With DFT-r2SCAN, we obtain for SnSi5C6 in P31m (remark: without LO-TO splitting) a highest phonon wavenumber at q = 0 (without LO–TO splitting) of 875 cm^-1.
Calculations on Cu4Zn5 in #139 (at 12 GPa) with DFT-r2SCAN (remark: without LO-TO splitting) yield a highest phonon wavenumber at q = 0 (without LO–TO splitting) of 237 cm^-1.
Calculations on Zn2Sn2S3Se in #156 with DFT-PBEsol (remark: without LO-TO splitting) yield a highest phonon wavenumber at q = 0 (without LO–TO splitting) of 310 cm^-1.
Calculations on MgBaPH in #186 (-2% biaxial strain in the (0001) plane) with DFT-PBEsol (remark: without LO-TO splitting) yield a highest phonon wavenumber at q = 0 (without LO–TO splitting) of 1159 cm^-1.
Calculations on AgTiZr in #107 (+2% uniaxial strain along [100], other dimensions held) with DFT-r2SCAN (remark: without LO-TO splitting) yield a highest phonon wavenumber at q = 0 (without LO–TO splitting) of 245 cm^-1.
With DFT-r2SCAN, we obtain for VCoGa2 in P4/mmm (remark: without LO-TO splitting) a highest phonon wavenumber at q = 0 (without LO–TO splitting) of 286 cm^-1.
With PET-MAD-S 1.6 (machine-learned potential), we obtain for ordered Sc0.5Al0.5N in #123 (-0.8% biaxial strain in the (001) plane) (remark: without LO-TO splitting) a highest phonon wavenumber at q = 0 (without LO–TO splitting) of 648 cm^-1.
Calculations on MoMnF6 in #148 with DFT-r2SCAN (remark: doubtful: the run may have ended in a false, metastable or unconverged electronic or spin state; without LO-TO splitting) yield a highest phonon wavenumber at q = 0 (without LO–TO splitting) of 505 cm^-1.
With DFT-PBEsol, we obtain for β-MnNi (remark: without LO-TO splitting) a highest phonon wavenumber at q = 0 (without LO–TO splitting) of 259 cm^-1.
With PET-MAD-S 1.6 (machine-learned potential), we obtain for Cd3Zn2S4Te in R3m (remark: without LO-TO splitting) a highest phonon wavenumber at q = 0 (without LO–TO splitting) of 328 cm^-1.
With DFT-PBEsol, we obtain for InCu6Cd in #187 (remark: without LO-TO splitting) a highest phonon wavenumber at q = 0 (without LO–TO splitting) of 221 cm^-1.
Calculations on In4HgSb4S in #160 with DFT-PBEsol (remark: without LO-TO splitting) yield a highest phonon wavenumber at q = 0 (without LO–TO splitting) of 292 cm^-1.